{"formula": "gaseous YO(OH)", "case": "name: hydroxooxoyttrium", "xc": "binary-encounter-Bethe (BEB) theory on G0W0 levels//ωB97X-D3(BJ)", "remark": "not checked against measurements", "rate coefficient for ionization by electron impact (Maxwell–Boltzmann distribution, k_BT_e = 2 eV) [m³/s]": 6.1e-16, "rate coefficient for ionization by electron impact (Maxwell–Boltzmann distribution, k_BT_e = 3 eV) [m³/s]": 3.8e-15, "rate coefficient for ionization by electron impact (Maxwell–Boltzmann distribution, k_BT_e = 5 eV) [m³/s]": 1.9e-14, "rate coefficient for ionization by electron impact (Maxwell–Boltzmann distribution, k_BT_e = 10 eV) [m³/s]": 8e-14}
{"formula": "non-crystalline In–Ga–Zn oxide with [In]:[Ga]:[Zn] = 1:3:6", "case": "Zn atom (bonded to 4 O; 2.86 Å from the defect) at an O vacancy holding one H (charge +1; as H on metal; the missing O was bonded to 4 Zn; nearest metals Zn at 2.0 Å, Zn at 2.0 Å, Zn at 2.9 Å, Zn at 2.9 Å and Zn at 3.3 Å)", "xc": "HSE06 on r2SCAN geometries", "remark": "such values missed their lab check; a learned potential made the glass", "C_Q (e²qQ/h) of ⁶⁷Zn [MHz]": 28.7}
{"formula": "gas-phase reaction WH3Br2 + H2 → WH4Br + HBr", "xc": "collision-limit rate theory on PW6B95-D3(BJ)//ωB97X-D3(BJ)", "remark": "the same calculation in ωB97M-V missed its lab check on rates; no saddle was found, and the real rate may be far lower; strong spin-orbit coupling is left out", "upper bound on log10(k∞/cm³ molecule⁻¹ s⁻¹) at 100 °C": -29.3, "upper bound on log10(k∞/cm³ molecule⁻¹ s⁻¹) at 200 °C": -24.7, "upper bound on log10(k∞/cm³ molecule⁻¹ s⁻¹) at 300 °C": -21.8, "upper bound on log10(k∞/cm³ molecule⁻¹ s⁻¹) at 400 °C": -19.7}
{"formula": "bare (111)-oriented copper surface", "case": "N atom (bonded to 2 C and Sb, and to Cu of the surface; one of 2 alike) of intact adsorbed Sb(NMe2)3, coverage 1.14 per nm²", "xc": "r2SCAN ΔSCF on r2SCAN+rVV10 geometries", "remark": "its lab check passed, but had no case like this", "N 1s binding energy (referenced to the Fermi level, calibrated to one measured line) [eV]": 397.42}
{"formula": "β-Si3N4(0001) with NH2 and NH coverages of 6.0 and 6.0 nm⁻²", "case": "band of the rock of CH3 bonded to C (mixed with the rock of CH3 bonded to N; the higher in wavenumber of 2 such; 2 modes per cell) at the reacting site before the step N-Hf(NH2)(NEtMe)2* + NH3 → N-Hf(NH2)2(NEtMe)* + HNEtMe (earlier: Hf(NEtMe)4 binds at N-H and loses NEtMe as HNEtMe, then NH3 replaces the grafted group's NEtMe with NH2, releasing HNEtMe), 1.5 nm² cell", "xc": "r2SCAN+rVV10", "remark": "such values missed their lab check in r2SCAN+rVV10", "intensity-weighted harmonic frequency ΣI_iω_i/ΣI_i [cm⁻¹]": 1090}
{"formula": "non-crystalline In–Ga–Zn oxide with [In]:[Ga]:[Zn] = 2:1:2", "case": "H atom (of a hydroxyl; nearest O at 0.978 and 1.99 Å; its O has Zn at 1.96 Å (which has 4 O), Zn at 1.96 Å (4 O), Zn at 2.19 Å (5 O)) at interstitial H (charge +1; as a hydroxyl; nearest metals Zn at 2.4 Å, Zn at 2.5 Å, Zn at 2.5 Å, In at 2.6 Å and In at 3.0 Å)", "xc": "LAK on r2SCAN geometries", "remark": "such values missed their lab check, which had only other elements; a learned potential made the glass; includes a lasting rearrangement of the glass", "nuclear quadrupole coupling constant C_Q of ²H [MHz]": 0.255, "quadrupolar asymmetry": 0.08}
{"formula": "α-cristobalite SiO2(101) with 4.9 single silanols per nm²", "case": "etch step (*O)3SiF + HF(g) → (*O)2SiF2 + *OH (HF breaking the Si-O back bond; biaxially strained by +4%), 1.76 nm² cell", "xc": "transition-state theory on rev-vdW-DF2//r2SCAN+rVV10", "remark": "r2SCAN+rVV10 missed its lab check on barriers; a higher saddle may lie on the way", "log10 of the reaction rate per free site in s⁻¹ from the gas phase at 1 Torr and 250 °C": -4.9, "log10 of the reaction rate per free site in s⁻¹ from the gas phase at 1 Torr and 600 °C": -1.9, "log₁₀ of the surface reaction rate constant k (s⁻¹) from the adsorbed state at 25 °C": -11.8, "log₁₀ of the surface reaction rate constant k (s⁻¹) from the adsorbed state at 250 °C": -1.3, "log₁₀ of the surface reaction rate constant k (s⁻¹) from the adsorbed state at 600 °C": 4.3}
{"formula": "Ru(hfac)2(CO)2 adsorbed on Ru(0001) precovered with 3.8 NH per nm²", "case": "1.59 nm² cell, hfac: hexafluoroacetylacetonate", "xc": "RPBE//rev-vdW-DF2", "remark": "the same calculation in rev-vdW-DF2 missed its lab check on clean surfaces", "surface binding energy of the adsorbate, Eb (negative if bound) [eV]": 0.99, "adsorption energy relative to that on the clean surface (positive = destabilized) [eV]": -0.04}